Bi2 Cs1 H1 Ti2 (P4/mmm), ion: H, by: vacancy by the learned potential PET-MAD (on structures that it relaxed and DFT didn't) → migration barrier for H by vacancies, by a learned potential 1.85 eV